An H atom (neighbours Zn at 1.70 Å (which has 4 O), Zn at 2.04 Å (4 O); nearest O at 2.28 and 2.31 Å) with the most spin in its sphere at interstitial H (charge 0; as H on metal; nearest metals Zn at 1.7 Å, Zn at 2.0 Å, In at 2.9 Å, In at 3.0 Å and In at 3.2 Å) in amorphous In-Ga-Zn oxide (In:Ga:Zn = 3:1:1) was studied in HSE06 on r2SCAN geometries (remark: a learned potential made the glass; the structure isn't a minimum in HSE06; this form is never the stable one in HSE06), where its ¹H isotropic hyperfine coupling constant equals 1004 MHz, its ¹H HFCC (smallest-magnitude principal component) equals 999 MHz, its ¹H hyperfine interaction along the principal axis of second-strongest coupling equals 1005 MHz and its ¹H hyperfine coupling tensor principal component (largest in magnitude) equals 1009 MHz.

wurtzite GaN co-doped with Ca (33.3% of cation sites) and Ta (16.7% of cation sites) (stress-free, single Ga24Ca16Ta8N48 special quasirandom structure, collective polarization reversal through the hexagonal-BN-like intermediate) was studied in r2SCAN+rVV10 (remark: this method missed its lab check; real films switch at far lower fields), where its intrinsic coercive field for forward switching, from the steepest slope of the energy path equals 12.9 MV/cm and its E_c,int from the path's maximum slope, backward direction equals 16.7 MV/cm.

N on O's site next to Si on Hf's site in monoclinic HfO2 (P21/c) (charge +2, spin 1/2, on the O site with 3 Hf at a mean 2.08 Å, about C1 symmetry, nucleus: O with 3 Hf at 2.04 to 2.12 Å, 2.61 Å from the atom with the most spin) was studied in DD-PBE0 on HSE06 geometries, where its ¹⁷O A_iso equals -14.8 MHz, its ¹⁷O axial hyperfine parameter b with A∥ = a + 2b equals -3.72 MHz, its nuclear quadrupole coupling constant of ¹⁷O equals -0.84 MHz and its spin-up minus spin-down electron count in the atom's Voronoi cell equals 0.023 electrons.

Within RPBE on r2SCAN geometries, Ti interstitial migration in molybdenum mononitride (Pnma) (setting with b shortest and a longest) (remark: not checked against measurements; the perfect host can distort, which makes this less sure) is found to have an activation energy for migration in the [100] direction of 1.42 eV, a migration barrier in all three dimensions of 2.14 eV and a transition-state solution energy of Ti, highest saddle, vs. elemental bulk Ti of 6.66 eV.

Within TASK on r2SCAN+rVV10 geometries, the short-circuited W(110)/Pca2_1-Hf0.5Zr0.5O2(001)/W(110) heterostructure (8 cation planes thick, ordered alloy, bcc W strained to fit the film, abrupt single-domain model, polarization counted from cubic fluorite, with Ta in place of all the outermost cations and 1/2 O added for each outermost cation at its top interface) (remark: not checked against measurements) is found to have a shift in the average of the top and bottom electron barriers on switching the polarization from down to up of -0.66 eV.

Within rev-vdW-DF2, an ordered monolayer of the carboxylic acid C13H26O2 (R-COOH → RCOO* + ½ H2, R = dodecyl) on adsorbate-free Co(0001) surface (5.44 molecules per square nanometre, with 2 in the computational cell) (remark: this kind of calculation missed its lab check) is found to have a z_max(molecules) − z_max(uncoated surface), excluding H atoms of 16.7 Å.

defective WZ ZnO with an uncompensated vacancy fraction of 6.25% on the O sublattice (Zn48O45 supercell, zero stress) was studied in DFT (PBEsol) (remark: the same calculation in r2SCAN+rVV10 missed its lab check), where its high-frequency dielectric constant perpendicular to the c axis equals 5.14 and its ε_∞ parallel to c equals 5.26.

Within r2SCAN+rVV10, the rutile phase of TiO2 ((101) film at +3% biaxial strain, space group P1, the ideal rutile cell's axes) (remark: this method missed its lab check; r2SCAN+rVV10 missed a lab check of how strain shifts anatase's soft mode; undoped rutile TiO2 comes out much too soft) is found to have a soft-mode frequency (E ∥ a) of 96 1/cm, a soft-mode wavenumber along b of 85 1/cm, a soft phonon frequency for polarization along c of 96 1/cm, a relative weight of the soft mode in the phonon part of the permittivity (E ∥ a) of 0.62, a soft-mode fraction of the ionic dielectric constant along b of 0.18 and a c-axis soft-mode contribution normalized to the c-axis ionic dielectric constant of 0.51.

The Si-vacancy pair (Si_Hf–V_O) in ordered Hf0.5Zr0.5O2 (Pc) (polar o-phase, (001) planes stacked Hf/Zr/Hf/Zr, q = +2, O site with 2 × d(Hf–O) of 2.04–2.14 Å and 1 × d(Zr–O) of 2.17 Å) was studied in r2SCAN meta-GGA (remark: such values missed their lab check), where its initial-state O 1s BE shift vs. pristine bulk (one atom, 1.3 Å from defect center) equals 0.47 eV, its initial-state O 1s BE shift vs. pristine bulk (one atom, 1.7 Å from defect center) equals 0.83 eV, its initial-state O 1s BE shift vs. pristine bulk (one atom, 1.9 Å from defect center) equals 0.61 eV, its O 1s binding energy shift from the defect-free crystal in the initial-state approximation, for one atom 2.8 Å from the defect centre (lower value of 2 site types at this distance) equals -0.16 eV, its initial-state O 1s core-level binding energy shift relative to the pristine crystal for an atom 2.8 Å from the defect center (higher value of 2 inequivalent site types at that distance) equals 0.60 eV and its initial-state O 1s BE shift vs. pristine bulk (one atom, 3.0 Å from defect center) equals 0.30 eV.

La2Sn5 (Cmmm) (r2SCAN structure, axes a < c < b) was studied in r2SCAN with spin–orbit coupling + Boltzmann transport with a constant mean free path (remark: the same calculation in r2SCAN missed its lab check; a component's sign depends on the scattering that is assumed; so anisotropic that a polycrystal's value can lie far from the mean), where its ordinary R_H (B ∥ a, B → 0, 295 K) equals 3.02 ×10⁻¹⁰ m³/C, its low-field Hall coefficient R_0 for H ∥ b at T = 295 K equals 0.095 ×10⁻¹⁰ m³/C, its ordinary Hall coefficient R_0 in the low-field limit (T = 295 K, H ∥ c, negative for electrons) equals 15.1 ×10⁻¹⁰ m³/C and its directional mean of the ordinary Hall coefficient for ω_cτ ≪ 1 at 295 K (R_H < 0 for electrons) equals 6.06 ×10⁻¹⁰ m³/C.

The reaction HfCp(NMe2)3 → Hf(C5H5)(NMe2)2* + NMe2* (HfCp(NMe2)3 = (cyclopentadienyl)tris(dimethylamido)hafnium) at a full inhibitor layer of pivalic acid (bound by tBuCOOH → C5H9O2* + ½ H2; 3.4 per nm²) on Cu(111) (clean surface) (1.48 nm² surface unit cell, gas-phase pressure of 10 Pa) was studied in transition-state theory on rev-vdW-DF2//r2SCAN+rVV10 (remark: not checked against measurements; a structure isn't fully relaxed; from a constrained structure, not a true saddle; the inhibitors move aside, over an unknown barrier; with estimated vibrations), where its log10 of the forward rate constant from the adsorbed state (s⁻¹) at 250 °C equals -27.2.

Within ωB97M-V//ωB97X-D3(BJ), the gas-phase dissociation GeF4(SMe2)⁺ (in loosely held pieces) → GeF3(SMe2)⁺ + F (remark: not checked against measurements) is found to have a 0 K dissociation energy of 2.96 eV.

Within DD-PBE0, oxygen interstitial defect in amorphous In-Ga-Zn oxide of metal composition In:Ga:Zn = 1:4:1 (at a site where it rests at charge 0 as a peroxide ion, with O bonded to Ga at 1.85 Å, and O bonded to Ga at 1.87 Å, Ga at 2.26 Å, Fermi level at the conduction band minimum, against ½O2) (remark: a learned potential made the glass; not checked against measurements, and a related check on crystals missed; one site in one model; includes a lasting rearrangement of the glass) is found to have a charged-state formation energy (q = -2) of -2.80 eV.

the aqueous cleavage of the Ga-As bond of Ga(OH)2(H2O)-AsH2 (a cluster model of GaAs) by water (no further explicit waters, etchant at 1 mol/L, hydrolysis) was studied in ωB97M-V/SMD//B3LYP-D4 (remark: this method missed its lab check; the metal has fewer neighbors than in many solids, so may react far more easily than its film; the metal may hold too few waters; ωB97M-V's barriers on metals are below measured ones), where its gas-phase electronic energy component of the Gibbs free energy of activation at 25 °C equals 63.1 kJ mol⁻¹, its continuum solvation correction ΔΔG_solv to the free-energy barrier at 25 °C equals 9.3 kJ mol⁻¹, its contribution of the zero-point energy change to the free energy of activation at 25 °C equals -3.3 kJ mol⁻¹, its thermal enthalpy term ΔH‡_therm of the Gibbs energy of activation at 25 °C equals -4.8 kJ mol⁻¹ and its −TΔS contribution to ΔG‡ at 25 °C equals 33.7 kJ mol⁻¹.

Within r2SCAN+rVV10, a free-standing (0001) film of 8 cation layers cut from α (corundum, R-3c) Al2O3 (indexed on a 4.8 × 4.8 × 13.0 Å cell, with 1 H2O taken up on each face per 20 Å² cell) (remark: not checked against measurements) is found to have an effective coordination number (ECoN) of cation layer 1, counted from the surface (average of the two surfaces) of 4.8, an effective coordination number (ECoN) of cation layer 2, counted from the surface (average of the two surfaces) of 5.8, an effective coordination number (ECoN) of cation layer 3, counted from the surface (average of the two surfaces) of 5.8 and an effective coordination number (ECoN) of cation layer 4, counted from the surface (average of the two surfaces) of 5.8.

a pair of neutral C and Ti atoms in vacuum (lab energies for Ti on stationary C, classical scattering off the repulsive wall of the lowest electronic state found) was studied in scalar-relativistic r2SCAN (remark: not checked against measurements), where its elastic stopping cross section at 499 eV equals 301 eV Å², its elastic stopping cross section at 1496 eV equals 524 eV Å², its elastic stopping cross section at 4985 eV equals 758 eV Å² and its elastic stopping cross section at 14956 eV equals 900 eV Å².

Within ωB97X-D3(BJ), gaseous TaF3Cl (name: chlorotrifluorotantalum) is found to have a charge on the Ta atom from Hirshfeld population analysis (HPA) of 0.81 e, a Hirshfeld partial charge on each fluorine atom of -0.22 e, a charge on the Cl atom from Hirshfeld population analysis (HPA) of -0.15 e, a Ta Hirshfeld spin population of 0.86, a per-atom F Hirshfeld spin population of 0.03 and a Cl Hirshfeld spin population of 0.05.

Within DFT (PBEsol), a TaN/a-Al2O3/TaN metal–insulator–metal (MIM) stack with (001) electrode faces (heterointerface 1) (remark: one small model of the interface; the same calculation in HSE06 failed its lab check) is found to have a Φ_Bn = E_C(oxide) − E_F(metal) of 0.08 eV.

An O atom (bonded to 2 In and 1 Ga; 2.43 Å from the defect) at an O vacancy holding one H (charge -1; as H on metal; the missing O was bonded to 2 In, 1 Ga and 1 Zn; nearest metals Zn at 1.9 Å, Ga at 2.0 Å, In at 2.1 Å, In at 2.4 Å and Ga at 3.4 Å) in amorphous phase of In-Ga-Zn-O with 3:1:2 cation stoichiometry was studied in LAK on r2SCAN geometries (remark: such values missed their lab check; a learned potential made the glass; it may ionize in a larger cell; metals trap two of the electrons, and in HSE06 such forms are almost never as stable as charge +1), where its nuclear quadrupole coupling constant C_Q of ¹⁷O equals 4.89 MHz.

The reaction O-H* + HfCl4 → O-HfCl3* + HCl (first ligand exchange) on Ge(100)-(2×1):OH,H with one OH and one H per dimer and the OH groups aligned along one side of the row (surface cell area 1.28 nm²) was studied in transition-state theory on r2SCAN+rVV10 (remark: this method missed its lab check on barriers), where its log10 of the rate constant in s⁻¹ from the adsorbed state at 100 °C equals 2.6, its log10 of the rate constant in s⁻¹ from the adsorbed state at 200 °C equals 4.8, its log10 of the rate constant in s⁻¹ from the adsorbed state at 300 °C equals 6.2 and its log10 of the rate constant in s⁻¹ from the adsorbed state at 400 °C equals 7.2.

Within ωB97X-D3(BJ), gaseous Mo(CF3)Cl5⁺ (doublet, rearranged, cation of: pentachloro(trifluoromethyl)molybdenum) is found to have a Mo–C distance of 3.795 Å and a minimum Mo-Cl distance of 2.168 Å.

The reaction Cl* + H* → HCl(g) (recombinative desorption) at the two atoms of one dimer (Ge-Cl and Ge-H) on otherwise clean Si0.75Ge0.25(001)-2×1, strained to the lattice of Si (−1.0%) (2.36 nm² cell) was studied in transition-state theory on HSE06-D3(BJ)//r2SCAN+rVV10 (remark: r2SCAN+rVV10 missed its lab check on barriers; one random arrangement of the alloy; the products lie above the transition state), where its log10 of the rate coefficient for crossing the barrier, in s⁻¹, at 400 °C equals 1.2, its log10 of the rate coefficient for crossing the barrier, in s⁻¹, at 600 °C equals 3.9, its log10 of the rate coefficient for crossing the barrier, in s⁻¹, at 800 °C equals 5.7 and its log10 of the rate coefficient for crossing the barrier, in s⁻¹, at 1000 °C equals 6.9.

Al3Ni2 (10-12) (P-3m1) (outer planes as cut: AlNi/AlNi/Al/AlNi at depths of 0.0/0.5/1.3/2.0 Å, axes: 4.0 × 4.0 × 4.9 Å) was studied in RPBE//rev-vdW-DF2 (remark: not checked against measurements), where its electron work function equals 4.50 eV.

B at the symmetric (10-12)[1-210] tilt GB in Ru (hcp) (solute in interstitial positions, 1.46 per nm² of boundary area) was studied in r2SCAN meta-GGA, where its shortest B–Ru interatomic distance equals 2.03 Å, its Bader charge of the B solute equals -0.11 e and its extra boundary-normal displacement of the grains compared with the clean boundary (positive = expansion) equals 0.08 Å.